First-principles data

short-circuited Mo(110)/Hf₀.₅Zr₀.₅O₂(001)/Mo(110) capacitor with a polar Pca2_1 film, 8 cation planes thick, ordered alloy, bcc Mo strained to fit the film, abrupt single-domain model, polarization counted from cubic fluorite, with Ti in place of the metal of the electrode's first plane at its top interface, polarized toward the top interface by PBEsol on r2SCAN+rVV10 geometries (remark: not checked against measurements; a band edge is near the Fermi level in r2SCAN+rVV10, so carriers may spill into the film; electrons in the film probably pin an interface's barrier) -> ΔΦBn at the top interface vs. the unmodified interface -1.00 eV